First-principles data

O vacancy near the interface of SiO2 on Si0.5Ge0.5(001) at the in-plane lattice constant of Si, 2.0 Å into the amorphous SiO2 from interface 1, total charge 0, reaction: Si-Si + H2 → Si-H + H-Si by HSE06 + transition-state theory with a kT/h prefactor (remark: one path at one site in one model; may include a change elsewhere in the stack; not checked against measurements) → lg(kf/s⁻¹), ZPE-corrected, at 125 °C -10.1, lg(kf/s⁻¹), ZPE-corrected, at 400 °C -0.5, log10 of the backward rate constant in s⁻¹, including ZPE correction, at 125 °C -16.9, log10 of the backward rate constant in s⁻¹, including ZPE correction, at 400 °C -4.5
HfO2/SiO2 on a Si(110) substrate, Si dangling bond (backed by three Si, a centre of the Pb family) near the interface, 0.6 Å into the Si from interface 4, the lower (110) face of Si against SiO2, total charge 0, reaction: Si• + H2 → Si-H + H by RPBE + transition-state theory with a kT/h prefactor (remark: one path at one site in one model; the released atom ends up bonded, not free; the same calculation in HSE06 missed its lab check) → lg(kf/s⁻¹), ZPE-corrected, at 125 °C 3.7, lg(kf/s⁻¹), ZPE-corrected, at 400 °C 7.7, log10 of the backward rate constant in s⁻¹, including ZPE correction, at 125 °C 8.1, log10 of the backward rate constant in s⁻¹, including ZPE correction, at 400 °C 10.3